Calculated properties

Formula	Symmetry	Functional	Net moment [μB/atom]
KCr2F6	I-4m2	r2SCAN+U	0.0